Simulation summary

near-interfacial V_O in a stack of nitrided SiO2 on the polar basal planes of 4H-SiC, in amorphous SiO2, 4.3 Å from interface 2 (nitrided SiO2 on C-face 4H-SiC(000-1)), site bonded to 2 Si by TASK (remark: one site in one model; one charge is only metastable; not converged with the cell's size; the same calculation in HSE06 missed its lab check) => Fermi level above the 4H-SiC VBM at which charge states +2 and 0 have equal formation energy -0.05 eV